- Ag₂SrS₂ (P3̄m1): PET-MAD-S 1.6 (machine-learned potential) elastic constant C44 18.85 GPa, Poisson's ratio (Hill average) 0.329, longitudinal speed of sound in a polycrystal 3.959 km/s, transverse speed of sound in a polycrystal 1.997 km/s, elastic Debye temperature 236.4 K
- Ga₃AuPd₂Mg₃ (P6̄2m): PET-OMat-S (machine-learned potential) elastic constant C44 37.83 GPa, Poisson's ratio (Hill average) 0.321, longitudinal speed of sound in a polycrystal 4.070 km/s, transverse speed of sound in a polycrystal 2.090 km/s, elastic Debye temperature 269.6 K
- ScBiO₂S (P4mm): SevenNet-l3i5 (machine-learned potential) elastic constant C44 6.57 GPa, Poisson's ratio (Hill average) 0.393
- RuCuAl2 (Fm-3m): LDA elastic constant C44 113.8 GPa, Poisson's ratio (Hill average) 0.359
- Pt₆MoTa (P6̄m2): SevenNet-0 (machine-learned potential) elastic constant C44 46.01 GPa, Poisson's ratio (Hill average) 0.410, longitudinal speed of sound in a polycrystal 3.982 km/s, transverse speed of sound in a polycrystal 1.552 km/s, elastic Debye temperature 208.6 K
- Li₆As₂O₆SeS (R3): MACE-MPA-0 (machine-learned potential) (remark: doubtful: it relaxed to a cell whose proportions differ from the given one's by over 8%) elastic constant C44 10.67 GPa, Poisson's ratio (Hill average) 0.285, longitudinal speed of sound in a polycrystal 4.292 km/s, transverse speed of sound in a polycrystal 2.355 km/s, elastic Debye temperature 306.6 K
- Pd₂LuBaP₂ (P3̄m1): PET-OMat-S (machine-learned potential) elastic constant C44 32.01 GPa, Poisson's ratio (Hill average) 0.340, longitudinal speed of sound in a polycrystal 4.110 km/s, transverse speed of sound in a polycrystal 2.024 km/s, elastic Debye temperature 243.9 K
- ordered Mg₀.₅Zn₀.₅Se (I4̄2d): PET-OMAD-S (machine-learned potential) elastic constant C44 27.27 GPa, Poisson's ratio (Hill average) 0.339, longitudinal speed of sound in a polycrystal 4.307 km/s, transverse speed of sound in a polycrystal 2.128 km/s, elastic Debye temperature 245.8 K
- CuAg₂GeS₄ (I4̄): PET-OMat-S (machine-learned potential) elastic constant C44 21.69 GPa, Poisson's ratio (Hill average) 0.377, longitudinal speed of sound in a polycrystal 4.248 km/s, transverse speed of sound in a polycrystal 1.886 km/s, elastic Debye temperature 228.9 K
- ordered In₀.₂₅Ga₀.₇₅Sb (R3m): GGA-PBEsol elastic constant C44 24.12 GPa, Poisson's ratio (Hill average) 0.270, Vickers hardness (empirical estimate) 3.970 GPa, longitudinal speed of sound in a polycrystal 3.861 km/s, transverse speed of sound in a polycrystal 2.166 km/s, elastic Debye temperature 230.9 K
- ZnFe₆Ge (P4/mmm): PET-OMat-S (machine-learned potential) elastic constant C44 105.7 GPa, Poisson's ratio (Hill average) 0.322
- Rb2NaTcO4 (I-4): MACE-MPA-0 (machine-learned potential) elastic constant C44 13.32 GPa, Poisson's ratio (Hill average) 0.329, longitudinal speed of sound in a polycrystal 3.614 km/s, transverse speed of sound in a polycrystal 1.826 km/s, elastic Debye temperature 226.5 K
- IrSnF₆ (R3̄): GGA-PBEsol elastic constant C44 27.85 GPa, Poisson's ratio (Hill average) 0.203, longitudinal speed of sound in a polycrystal 2.433 km/s, transverse speed of sound in a polycrystal 1.485 km/s, elastic Debye temperature 198.0 K
- AlZnAuSc (F4̄3m): GGA-PBEsol elastic constant C44 58.75 GPa, Drude plasma energy (mean over directions) 5.652 eV, resistivity times mean free path, ρλ (mean over directions) 13.09 10⁻¹⁶ Ω m², Poisson's ratio (Hill average) 0.359, longitudinal speed of sound in a polycrystal 4.371 km/s, transverse speed of sound in a polycrystal 2.052 km/s
- MnLa₃Sb (P4mm): MACE-MPA-0 (machine-learned potential) elastic constant C44 25.28 GPa, Poisson's ratio (Hill average) 0.315, longitudinal speed of sound in a polycrystal 2.829 km/s, transverse speed of sound in a polycrystal 1.470 km/s, elastic Debye temperature 160.2 K
- Ru₂YGeP (I4mm): PET-OMat-S (machine-learned potential) elastic constant C44 69.76 GPa, Poisson's ratio (Hill average) 0.278, longitudinal speed of sound in a polycrystal 5.676 km/s, transverse speed of sound in a polycrystal 3.146 km/s, elastic Debye temperature 407.2 K
- YAu5 (P-62m): GGA-PBEsol elastic constant C44 19.51 GPa, Drude plasma energy (mean over directions) 5.591 eV, Drude plasma energy (in the basal plane) 4.962 eV, Drude plasma energy (along c) 6.673 eV, resistivity times mean free path, ρλ (mean over directions) 12.43 10⁻¹⁶ Ω m², resistivity times mean free path, ρλ (in the basal plane) 14.14 10⁻¹⁶ Ω m²
- Cd₂AsBr (I4̄2d): PET-OMAD-S (machine-learned potential) elastic constant C44 14.08 GPa, Poisson's ratio (Hill average) 0.369
- GaAgSrN (P4/nmm): PET-MAD-S 1.6 (machine-learned potential) elastic constant C44 40.15 GPa, Poisson's ratio (Hill average) 0.290, longitudinal speed of sound in a polycrystal 4.408 km/s, transverse speed of sound in a polycrystal 2.396 km/s, elastic Debye temperature 297.6 K
- SrRhSi3 (I4mm): PET-OMAD-S (machine-learned potential) elastic constant C44 53.51 GPa, Poisson's ratio (Hill average) 0.309, longitudinal speed of sound in a polycrystal 5.461 km/s, transverse speed of sound in a polycrystal 2.870 km/s, elastic Debye temperature 366.5 K
- InPtRu₂ (I4/mmm): PET-MAD-S 1.6 (machine-learned potential) elastic constant C44 108.9 GPa, Poisson's ratio (Hill average) 0.327, longitudinal speed of sound in a polycrystal 4.739 km/s, transverse speed of sound in a polycrystal 2.403 km/s, elastic Debye temperature 322.8 K
- RhCu2 (P-62m): MACE-MPA-0 (machine-learned potential) elastic constant C44 9.52 GPa, Poisson's ratio (Hill average) 0.425
- AlNiAgHf (P6₃mc): MACE-MPA-0 (machine-learned potential) elastic constant C44 52.08 GPa, Poisson's ratio (Hill average) 0.320, longitudinal speed of sound in a polycrystal 4.622 km/s, transverse speed of sound in a polycrystal 2.380 km/s, elastic Debye temperature 311.6 K
- InCuIrHf (F4̄3m): GGA-PBEsol elastic constant C44 79.88 GPa, Drude plasma energy (mean over directions) 4.495 eV, resistivity times mean free path, ρλ (mean over directions) 11.76 10⁻¹⁶ Ω m², Poisson's ratio (Hill average) 0.388